crystal & symmetry & functional & states at the Fermi level [per eV per atom] \\
\hline
Rh4Sn3Te & Pm & r2SCAN meta-GGA & 0.22 \\
Ru₂SrAs₂ & I4/mmm & r2SCAN meta-GGA & 0.33 \\
YPd4P2 & Cmmm & r2SCAN meta-GGA & 0.36 \\
Rh₄NiCr₃ & I4/mmm & r2SCAN meta-GGA & 1.09 \\
RhMg₂Ge₂ & C2/m & r2SCAN meta-GGA & 0.26 \\
Ga₂Fe₃La₅ & I2₁3 & r2SCAN meta-GGA & 0.75 \\
Al₆NiY & P4/mmm & r2SCAN meta-GGA & 0.18 \\
SnPt₄ & I4/m & r2SCAN meta-GGA & 0.63 \\
AlMn₂Hf₂ & P4/mbm & r2SCAN meta-GGA & 0.63 \\
TlFe₁₃Pr₆ & I4/mcm & r2SCAN meta-GGA & 0.76 \\
Rh₉MnSc₂ & P4/mmm & r2SCAN meta-GGA & 0.78 \\
GaPtScGe & Cmc2₁ & r2SCAN meta-GGA & 0.41 \\
FeMnY₂Ge₂C & Cm & r2SCAN meta-GGA & 0.41 \\
Fe₂LuO₄ & C2/m & r2SCAN+U & 0.15 \\
Bi₃Ni & Pnma & r2SCAN+rVV10 & 0.46 \\
HgAsP & Cm & r2SCAN+rVV10 & 0.16 \\
Al₆VTi & P4/mmm & r2SCAN meta-GGA & 0.32 \\
Mo₂B₃ & Cmcm & r2SCAN meta-GGA & 0.39 \\
Ti6GeTe2 & P-62m & r2SCAN meta-GGA & 0.71 \\
Sn₃GaIn₄Ba₂ & P4̄m2 & r2SCAN meta-GGA & 0.27 \\
LuRuGe & Pnma & r2SCAN meta-GGA & 0.77 \\
Al₃ZnLa & I4̄m2 & r2SCAN meta-GGA & 0.22 \\
Ga₂LaCa & P4/mmm & r2SCAN meta-GGA & 0.60 \\
BiPt₄Pd₂ & C2/m & r2SCAN meta-GGA & 0.83 \\